Calculated properties

When boron nitride (space group Fm-3m, cubic) is calculated with PET-OMAD-S (machine-learned potential) (remark: doubtful: it includes the strain energy of another functional's geometry), the total energy with respect to the P63/mmc structure is 1647 meV per atom.